Computed values

orthorhombic Sr2Th4H13 in Pmm2; derived from the RPA on the volume (on r²SCAN's orbitals); density by the RPA: 7.38 g/cm³
HfO2 in P42/nmc; derived from the RPA on the volume (on r²SCAN's orbitals); density by the RPA: 10.68 g/cm³; vs experiment: HfO2 (tetragonal, P42/nmc): density = 10 g/cm³
trigonal barium zinc oxide in P3121; derived from the RPA on the volume (on r²SCAN's orbitals); density by the RPA: 5.78 g/cm³
monoclinic Si3O5NH in Cm; derived from the RPA on the volume (on r²SCAN's orbitals); density by the RPA: 1.81 g/cm³
Ba3CaH7 in Cmcm; derived from the RPA on the volume (on r²SCAN's orbitals); density by the RPA: 3.44 g/cm³
hexagonal ZnWN2 in P63mc; derived from the RPA on the volume (on r²SCAN's orbitals); density by the RPA: 10.90 g/cm³
cubic hafnium oxysulfide in P213; derived from the RPA on the volume (on r²SCAN's orbitals); density by the RPA: 8.33 g/cm³
monoclinic Mg4Si2O7(OH)2·H2O in Cm; derived from the RPA on the volume (on r²SCAN's orbitals); density by the RPA: 2.27 g/cm³
monoclinic Li2MgCdHfO5 in Cm; derived from the RPA on the volume (on r²SCAN's orbitals); density by the RPA: 6.51 g/cm³
monoclinic Co5Ni2 in C2/m; derived from the RPA on the volume (on r²SCAN's orbitals); density by the RPA: 8.87 g/cm³
orthorhombic Th3IrH4O4 in Amm2; derived from the RPA on the volume (on r²SCAN's orbitals); density by the RPA: 11.04 g/cm³
monoclinic FeCo8Ir3B4 in Pm; derived from the RPA on the volume (on r²SCAN's orbitals); density by the RPA: 11.56 g/cm³
tetragonal Li2MgHfO4 in I-4m2; derived from the RPA on the volume (on r²SCAN's orbitals); density by the RPA: 5.97 g/cm³
tetragonal SrTh2H6 in P4/nmm; derived from the RPA on the volume (on r²SCAN's orbitals); density by the RPA: 7.49 g/cm³
monoclinic bismuth indate in C2/c; derived from the RPA on the volume (on r²SCAN's orbitals); density by the RPA: 8.53 g/cm³